Simulation summary

crystal & case & method & result \\
\hline
first-order saddle point on the gas-phase ligand-exchange pathway from Ga(CH$_{3}$)$_{3}$ + SiF$_{4}$ to Ga(CH$_{3}$)$_{2}$F + SiF$_{3}$CH$_{3}$ & singlet path & ωB97X-D3(BJ) & Ga-C distance (breaking bond) 2.39 Å; Mayer bond order of the scissile gallium–carbon bond 0.27; Si-F distance (breaking bond) 1.79 Å; Mayer bond order of the scissile silicon–fluorine bond 0.65; forming Ga–F bond length 1.95 Å; Mayer bond order (MBO) of the Ga–F bond being formed 0.45 \\
the gas-phase ligand exchange GaH2(CH3) + SiH4 → GaH3 + SiH3CH3 & - & ωB97X-D3(BJ) & internuclear separation of the reacting Ga–C bond in the first reactant 1.96 Å; Mayer bond order of the reacting Ga-C bond in the first reactant 1.04; Hirshfeld atomic charge on gallium in reactant 1 0.43 e; length of the reacting Si–H bond in the second reactant 1.48 Å; Mayer bond order of the reacting Si-H bond in the second reactant 0.96; Si Hirshfeld charge (reactant 2) 0.29 e \\